Computed values

Calculations on cubic Hf₃Ru₈Sn₂Ti₃ [Pm-3m, #221] with r²SCAN+rVV10 yield a density of 11.46 g/cm³, an energy above competing phases of 39 meV/atom, a cohesive energy of 6.69 eV/atom and a states at Fermi level of 0.09 per eV per atom. Calculations on Cs2KLaF6 [P21/c] with DFT (r2SCAN) yield a density of 4.08 g/cm³ and a cohesive energy of 4.68 eV/atom. With r²SCAN+U, we obtain for triclinic NiO₂₈PTi₇V₇ [P1, #1] a density of 4.11 g/cm³ and an energy above competing phases of 47 meV/atom. Calculations on triclinic Cd₃Na₁₄O₂₀Sb₄ [P1, #1] with DFT (r2SCAN) yield a density of 4.83 g/cm³, an energy above competing phases of 21 meV/atom and a cohesive energy of 3.79 eV/atom. Calculations on P3N3F6 [Pnma] with r²SCAN+rVV10 yield a density of 2.49 g/cm³, an energy above competing phases of 12 meV/atom and a cohesive energy of 4.48 eV/atom. Experimentally, it has a density of 2.237 g/cm³ (orthorhombic, 293 K). Calculations on monoclinic Hf₅N₈Sn [C2/m, #12] with DFT (r2SCAN) yield a density of 10.16 g/cm³, an energy above competing phases of 80 meV/atom and a cohesive energy of 6.73 eV/atom. Calculations on triclinic Ca₃N₂ [P-1, #2] with DFT-PBEsol yield a density of 2.67 g/cm³ and an energy above competing phases of 76 meV/atom. As measured, Ca3N2 (cubic, Ia-3) has a density of 2.67 g/cm³ (298 K). With DFT (r2SCAN), we obtain for hexagonal NSc₃Zr₂ [P6₃/mmc, #194] a density of 4.63 g/cm³, an energy above competing phases of 67 meV/atom, a cohesive energy of 5.38 eV/atom and a states at Fermi level of 0.85 per eV per atom. With DFT (r2SCAN), we obtain for trigonal C₁₅LiNb₁₂S₆Ta₆ [P-31m, #162] a density of 8.23 g/cm³, an energy above competing phases of 26 meV/atom, a cohesive energy of 7.30 eV/atom and a states at Fermi level of 0.24 per eV per atom. With HSEsol, we obtain for cubic AlMg₂₆SbSe₂₆ [F-43m, #216] a density of 3.34 g/cm³ and an energy above competing phases of 63 meV/atom. With r²SCAN+rVV10, we obtain for Ti2VO6 [C2/m] a density of 4.01 g/cm³, an energy above competing phases of 36 meV/atom and a cohesive energy of 6.65 eV/atom. Calculations on Pd3Se2 [R32] with DFT (r2SCAN) yield a density of 8.38 g/cm³, an energy above competing phases of 16 meV/atom, a cohesive energy of 3.78 eV/atom and a states at Fermi level of 0.37 per eV per atom. Calculations on tetragonal Fe₃Ge₆Ni [P-4c2, #116] with DFT (r2SCAN) yield a density of 7.78 g/cm³, an energy above competing phases of 187 meV/atom, a cohesive energy of 4.09 eV/atom and a states at Fermi level of 0.19 per eV per atom. Calculations on monoclinic KO₈Ti₅ [Cm, #8] with DFT (r2SCAN) yield a density of 3.94 g/cm³, an energy above competing phases of 59 meV/atom, a cohesive energy of 6.35 eV/atom and a states at Fermi level of 0.26 per eV per atom. Calculations on CsSe4S5 [P-1] with r²SCAN+rVV10 yield a density of 3.57 g/cm³, an energy above competing phases of 48 meV/atom and a cohesive energy of 2.92 eV/atom. With r²SCAN+rVV10, we obtain for Mg8MoSn7Sb15Te [P1] a density of 4.69 g/cm³, an energy above competing phases of 118 meV/atom and a cohesive energy of 2.92 eV/atom. With DFT (r2SCAN), we obtain for CsPdPtGe2 [I-4m2] a density of 7.44 g/cm³, an energy above competing phases of 22 meV/atom, a cohesive energy of 4.09 eV/atom and a states at Fermi level of 0.46 per eV per atom. Calculations on trigonal As₂MnTh [P-3m1, #164] with DFT (r2SCAN) yield a density of 7.52 g/cm³, an energy above competing phases of 205 meV/atom, a cohesive energy of 4.60 eV/atom and a states at Fermi level of 0.08 per eV per atom. With r²SCAN+rVV10, we obtain for monoclinic Bi₂₄Pb₃S₄Se₁₂Te₁₂Th [Cm, #8] a density of 7.91 g/cm³, an energy above competing phases of 50 meV/atom, a cohesive energy of 3.10 eV/atom and a states at Fermi level of 0.18 per eV per atom. With DFT (r2SCAN), we obtain for monoclinic B₂KTa₈Te₈ [Cm, #8] a density of 8.19 g/cm³, an energy above competing phases of -2 meV/atom, a cohesive energy of 5.61 eV/atom and a states at Fermi level of 0.42 per eV per atom. Calculations on hexagonal ordered Hf₀.₅Ti₀.₅N [P6₃/mmc, #194] with DFT (r2SCAN) yield a density of 9.92 g/cm³, an energy above competing phases of 106 meV/atom, a cohesive energy of 6.98 eV/atom and a states at Fermi level of 0.27 per eV per atom. With DFT (r2SCAN), we obtain for monoclinic GaLiO₈TeW [P2, #3] a density of 6.74 g/cm³, an energy above competing phases of 8 meV/atom and a cohesive energy of 5.00 eV/atom. With r²SCAN+rVV10, we obtain for Ta3WSe8 [Cm] a density of 8.63 g/cm³, an energy above competing phases of 0 meV/atom, a cohesive energy of 5.44 eV/atom and a states at Fermi level of 0.16 per eV per atom. Experimentally, W0.25Ta0.75Se2 (alloy, CdCl2 type, R-3m) has a density of 8.79 g/cm³ (powder, X-ray density). Calculations on trigonal BiLi₃O₆Zn₂ [P3₁12, #151] with r²SCAN+rVV10 yield a density of 6.37 g/cm³, an energy above competing phases of 12 meV/atom and a cohesive energy of 4.01 eV/atom.